DFT results

bare α-Al2O3(1-102), etch step *OH + *OH → *O + H2O(g) (H2O forming from OH and a neighbouring OH; once the site has reacted with 2 HCl), 1.22 nm² cell by r²SCAN+rVV10 → calculated gap between the highest occupied and lowest unoccupied levels of the thin slab at the TS, including surface states 4.65 eV, calculated electronic gap of the thin product slab (surface states included, no gas-phase products present) 3.72 eV